Compound & Symmetry & Method & Result \\
\hline
tetragonal Ba$_{3}$Hf$_{2}$O$_{7}$ & No. 139 & r²SCAN with independent particles and HSE06's gap & ε$_{∞}$ (IPA) 3.93; Abbe number 40.9; polarization anisotropy of the absorption onset 0.17 eV; α at λ = 589 nm 0.00 per μm \\
triclinic F$_{2}$O$_{3}$P$_{4}$Si$_{2}$ & No. 2 & r²SCAN+rVV10 with independent particles and HSE06's gap & ε$_{∞}$ (IPA) 5.49; polarization anisotropy of the absorption onset 1.48 eV; maximum theoretical power conversion efficiency (PCE) of a solar absorber layer 500 nm thick 31.0 %; α at λ = 589 nm 3.19 per μm \\
SiP2OF2 & P-1 & r²SCAN+rVV10 with independent particles and HSE06's gap & ε$_{∞}$ (IPA) 5.43; polarization anisotropy of the absorption onset 1.39 eV; maximum theoretical power conversion efficiency (PCE) of a solar absorber layer 500 nm thick 29.0 %; α at λ = 589 nm 3.48 per μm \\
orthorhombic N$_{3}$O$_{2}$ScTa$_{2}$ & No. 63 & r²SCAN with independent particles and HSE06's gap & ε$_{∞}$ (IPA) 6.46; polarization anisotropy of the absorption onset 0.86 eV; maximum theoretical power conversion efficiency (PCE) of a solar absorber layer 500 nm thick 9.8 %; α at λ = 589 nm 0.00 per μm \\
SnF3 & R-3 & r²SCAN with independent particles and HSE06's gap & ε$_{∞}$ (IPA) 2.60; Abbe number 24.1; polarization anisotropy of the absorption onset 0.14 eV; α at λ = 589 nm 0.00 per μm \\
monoclinic B$_{2}$CN$_{2}$ & No. 8 & r²SCAN+rVV10 with independent particles and HSE06's gap & ε$_{∞}$ (IPA) 5.26; polarization anisotropy of the absorption onset 1.94 eV; maximum theoretical power conversion efficiency (PCE) of a solar absorber layer 500 nm thick 19.0 %; α at λ = 589 nm 0.00 per μm \\